Calculations on the reaction H* + H* → H2(g) (recombinative desorption) at two neighbouring atoms of a step's edge (Si-H and Si-H) on vicinal 4H-SiC(000-1) surface with bilayer steps and H termination (in-plane supercell area 2.62 nm²) with HSE06-D3(BJ)//r²SCAN+rVV10 (remark: not checked against measurements) yield a reaction energy (to the adsorbed products, before desorption) of 3.25 eV.
Calculations on Ni(CO)4(ads) on NiAl(110) with Al/Ni termination with rev-vdW-DF2 yield a shortest bond from adsorbate Ni to surface Ni of 2.67 Å, a shortest bond from adsorbate C to surface Ni of 1.80 Å, a shortest bond from adsorbate C to surface Al of 2.35 Å, a shortest bond from adsorbate O to surface Al of 2.11 Å, a longest Ni-C bond length within the adsorbate of 1.98 Å and a longest C-O bond length within the adsorbate of 1.23 Å.
Calculations on the gas-phase formation of Ta(C2H5)Br4 and Zn(C2H5)Br from TaBr5 and Zn(C2H5)2 via ligand exchange with ωB97M-V//ωB97X-D3(BJ) (remark: not checked against measurements) yield a reaction enthalpy at 298 K of -63.7 kJ/mol, a Gibbs energy of reaction at 100 °C and 1 bar of -65.3 kJ/mol, a Gibbs energy of reaction at 200 °C and 1 bar of -65.9 kJ/mol, a Gibbs energy of reaction at 300 °C and 1 bar of -66.6 kJ/mol and a Gibbs energy of reaction at 400 °C and 1 bar of -67.4 kJ/mol.
With CCSD(T)//PBE0-D3(BJ), we obtain for the gas-phase reaction SiMe3(OEt) + H2O → SiMe2(OH)(OEt) + CH4 a reaction enthalpy at 298 K of -114.5 kJ/mol.
With DFT (r2SCAN), we obtain for interstitial O in a stack of monoclinic HfO2(010) between Mo(110) electrodes with 5.6 more O per nm² (3.3 Å inside the electrode from interface 1, 9.4×10¹³ per cm²) (remark: one site in one model; only its sign was checked against measurements) a shift of the electron barrier (positive if the effective work function rises) of 0.00 eV.
Calculations on an O atom (bonded to 3 In; to 4 In without the defect; 3.48 Å from the defect) at interstitial H (charge +1; as a hydroxyl; nearest metals Zn at 2.4 Å, Zn at 2.4 Å, In at 2.7 Å, In at 2.8 Å and In at 2.8 Å) in In-Ga-Zn oxide (amorphous, 2:1:3 metal atomic ratio) with DFT (r2SCAN) (remark: not checked against measurements; a learned potential made the glass; without the cell's charged background, about 0.2 eV higher per unit of positive charge; with the core hole its sign may differ) yield an initial-state O 1s binding-energy shift (relative to its element's mean in the defect-free film) of -0.32 eV and an initial-state O 1s binding-energy shift (relative to the same atom without the defect) of -0.38 eV.
With hybrid DFT (HSE06), we obtain for O-site N neighboring the F interstitial in low quartz (SiO2) (charge +1, spin 1/2, about C1 symmetry, nucleus: N with 1 F at 1.33 Å and 2 Si at 1.84 to 1.85 Å, part of the defect and with the most spin) an isotropic ¹⁴N hyperfine coupling a of 36.8 MHz, an axial ¹⁴N hyperfine coupling b (A∥ = a + 2b) of 42.6 MHz, a net spin on the atom (in its Voronoi cell) of 0.778 electrons, a net s spin on the atom (in its PAW sphere) of 0.023 electrons and a net p spin on the atom (in its PAW sphere) of 0.534 electrons.
Calculations on ZrO2:Gd,F (P21/c monoclinic) with 12.5% cation-site Gd and 6.25% anion-site F (fully relaxed, single Zr28Gd4O60F4 SQS) with r²SCAN+rVV10 (remark: not checked against measurements) yield a Hill bulk modulus of 162 GPa and a Hill shear modulus of 81 GPa.